Computed values

Calculations on the (311) surface of IrLi₃ (space group Fm-3m) with r2SCAN yield a surface energy γ of 0.1 J m⁻².
With r2SCAN+rVV10, we obtain for the (102) surface of Ba₅Sb₂O₂ (space group P4/mmm) (remark: may be polar) a surface energy γ of 0.7 J m⁻².
With PBEsol, we obtain for the (11-23) surface of SnV₈ (space group R-3) a surface energy γ of 2.5 J m⁻².
With r2SCAN, we obtain for the (011) surface of GaZn₃AgS₅ (space group P1) a surface energy γ of 0.4 J m⁻².
Calculations on the (114) surface of Al₆Fe₅ (space group Immm) with r2SCAN yield a surface energy γ of 1.9 J m⁻².
Calculations on the (11-22) surface of Zn₂CaF₆ (space group P-31m) with r2SCAN yield a surface energy γ of 0.6 J m⁻².
With r2SCAN, we obtain for the (111) surface of Ni₅TiSc₄ (space group P4/mmm) (no spin) a surface energy γ of 1.6 J m⁻².
Calculations on the (114) surface of Pd₉Mn₂Ta (space group I4/mmm) with r2SCAN yield a surface energy γ of 1.7 J m⁻².
Calculations on the (001) surface of Zn₉Mn₃P₈O₃₂ (space group P-1) with r2SCAN+U yield a surface energy γ of 0.6 J m⁻².
Calculations on the (221) surface of Mn₃Si (space group Pm-3n) with r2SCAN yield a surface energy γ of 1.5 J m⁻².
With r2SCAN+rVV10, we obtain for the (101) surface of In₃CdLi₄ (space group P-4m2) a surface energy γ of 0.8 J m⁻².
With r2SCAN+rVV10, we obtain for the (100) surface of K₂P₂S₆ (space group Immm) a surface energy γ of 0.2 J m⁻².